DFT results

hexagonal ordered Si0.5Ge0.5 (P-6m2, #187) by DFT (r2SCAN) => vL (polycrystal) 6.578 km/s, S-wave velocity of the polycrystalline material 4.022 km/s, θD from elastic constants 476.9 K
orthorhombic Ni2CuFe3Ge2 (Fmmm, #69) by DFT (PBEsol) => vL (polycrystal) 5.732 km/s, S-wave velocity of the polycrystalline material 2.881 km/s, θD from elastic constants 427.9 K
cubic Sn2Ni (Fm-3m, #225) by HISS => vL (polycrystal) 4.297 km/s, S-wave velocity of the polycrystalline material 2.189 km/s, θD from elastic constants 271.1 K
tetragonal In2Mn (P4/mmm, #123) by DFT (PBEsol) => vL (polycrystal) 4.285 km/s, S-wave velocity of the polycrystalline material 2.481 km/s, θD from elastic constants 300.1 K
cubic BaNaAs (F-43m, #216) by PET-OMat-S (machine-learned potential) => vL (polycrystal) 3.218 km/s, S-wave velocity of the polycrystalline material 1.653 km/s, θD from elastic constants 167.6 K
HfTi2Zr6Ag3 (Cmmm) by DFT (PBEsol) => vL (polycrystal) 4.630 km/s, S-wave velocity of the polycrystalline material 2.360 km/s, θD from elastic constants 291.1 K
In2GaAlSb2As2 (P1) by DFT (PBEsol) => vL (polycrystal) 4.186 km/s, S-wave velocity of the polycrystalline material 2.327 km/s, θD from elastic constants 253.3 K
Be2HF3 (C2) by DFT (PBEsol) => vL (polycrystal) 4.450 km/s, S-wave velocity of the polycrystalline material 3.002 km/s, θD from elastic constants 426.8 K
Cs2CaCdBr6 (Fm-3m) by PET-MAD-S 1.6 (machine-learned potential) => vL (polycrystal) 3.060 km/s, S-wave velocity of the polycrystalline material 1.682 km/s, θD from elastic constants 169.9 K
cubic RuW2Ta (F-43m, #216) by PET-OMat-S (machine-learned potential) => vL (polycrystal) 4.902 km/s, S-wave velocity of the polycrystalline material 2.508 km/s, θD from elastic constants 331.4 K
orthorhombic Pd4Si (Cmmm, #65) by DFT (PBEsol) => vL (polycrystal) 5.151 km/s, S-wave velocity of the polycrystalline material 2.449 km/s, θD from elastic constants 333.7 K
Nb6WAl (Pm-3) by PET-MAD-S 1.6 (machine-learned potential) => vL (polycrystal) 4.751 km/s, S-wave velocity of the polycrystalline material 2.166 km/s, θD from elastic constants 278.7 K
antiperovskite Mg3NBi by PET-OMat-S+D3(BJ) (machine-learned potential) => vL (polycrystal) 5.030 km/s, S-wave velocity of the polycrystalline material 2.977 km/s, θD from elastic constants 384.0 K
orthorhombic Ga6InP7 (Imm2, #44) by DFT (PBEsol) => vL (polycrystal) 5.862 km/s, S-wave velocity of the polycrystalline material 3.386 km/s, θD from elastic constants 407.0 K
monoclinic Sc6SiGe2Se3 (C2/m, #12) by DFT (PBEsol) => vL (polycrystal) 5.491 km/s, S-wave velocity of the polycrystalline material 3.084 km/s, θD from elastic constants 376.6 K
Ba2SiGe (Amm2) by DFT (PBEsol) => vL (polycrystal) 3.431 km/s, S-wave velocity of the polycrystalline material 1.921 km/s, θD from elastic constants 203.1 K
MgZrAuAg (F-43m) by EAM (force field) => vL (polycrystal) 4.126 km/s, S-wave velocity of the polycrystalline material 1.735 km/s, θD from elastic constants 217.1 K
MnRh2 (C2/m) by DFT (PBEsol) (remark: not the ground state) => vL (polycrystal) 5.895 km/s, S-wave velocity of the polycrystalline material 3.414 km/s, θD from elastic constants 478.8 K
cubic ZnIrBa2O6 (Fm-3m, #225) by MACE-MPA-0 (machine-learned potential) (remark: not the ground state) => vL (polycrystal) 4.780 km/s, S-wave velocity of the polycrystalline material 2.390 km/s, θD from elastic constants 331.9 K
TiCu2Ga (P4/mmm) by DFT (PBEsol) => vL (polycrystal) 5.212 km/s, S-wave velocity of the polycrystalline material 2.523 km/s, θD from elastic constants 355.1 K
monoclinic ordered In0.5Al0.5P0.25Sb0.5As0.25 (C2, #5) by DFT (PBEsol) => vL (polycrystal) 4.499 km/s, S-wave velocity of the polycrystalline material 2.465 km/s, θD from elastic constants 270.9 K
Hf2ZrIr6Pt3 (C2/m) by DFT (PBEsol) => vL (polycrystal) 5.132 km/s, S-wave velocity of the polycrystalline material 2.955 km/s, θD from elastic constants 393.4 K
cubic KCsTe (F-43m, #216) by MACE-MPA-0+D3(BJ) (machine-learned potential) => vL (polycrystal) 2.382 km/s, S-wave velocity of the polycrystalline material 1.021 km/s, θD from elastic constants 92.78 K
monoclinic Al4In2AsPSb4 (Cm, #8) by PET-MAD-S 1.6 (machine-learned potential) => vL (polycrystal) 4.446 km/s, S-wave velocity of the polycrystalline material 2.431 km/s, θD from elastic constants 264.3 K
NbNiCo4 (F-43m) by PET-OMat-S (machine-learned potential) => vL (polycrystal) 5.665 km/s, S-wave velocity of the polycrystalline material 2.910 km/s, θD from elastic constants 423.4 K
cubic RuLaRa2O6 (Fm-3m, #225) by DFT (PBEsol) (remark: not the ground state) => vL (polycrystal) 5.036 km/s, S-wave velocity of the polycrystalline material 2.620 km/s, θD from elastic constants 347.8 K
NbMo (Imma) by DFT (r2SCAN) => vL (polycrystal) 5.941 km/s, S-wave velocity of the polycrystalline material 2.933 km/s, θD from elastic constants 383.4 K [measured: Nb0.5Mo0.5 (alloy, bcc, Im-3m): Debye temperature 380 K (calorimetric)]
CsAsN2 (Fd-3m) by DFT (PBEsol) => vL (polycrystal) 5.973 km/s, S-wave velocity of the polycrystalline material 3.501 km/s, θD from elastic constants 451.7 K
cubic Cu7Ag (Fm-3m, #225) by PET-OMat-S (machine-learned potential) => vL (polycrystal) 4.556 km/s, S-wave velocity of the polycrystalline material 2.141 km/s, θD from elastic constants 308.2 K
cubic Sn3GaAu4Mg4 (P-43m, #215) by MACE-MPA-0 (machine-learned potential) => vL (polycrystal) 3.405 km/s, S-wave velocity of the polycrystalline material 1.671 km/s, θD from elastic constants 198.1 K
cubic Zr3LuN4 (Pm-3m, #221) by MACE-MPA-0 (machine-learned potential) => vL (polycrystal) 7.276 km/s, S-wave velocity of the polycrystalline material 4.237 km/s, θD from elastic constants 606.3 K
pseudocubic Si3P4 (P-43m) by PET-OMAD-S (machine-learned potential) => vL (polycrystal) 7.220 km/s, S-wave velocity of the polycrystalline material 4.387 km/s, θD from elastic constants 548.9 K